GaZr4N3 [P63/mmc], interstitial Cd | r2SCAN | change in total magnetization of the cell upon insertion of one Cd atom 0.00 μ_B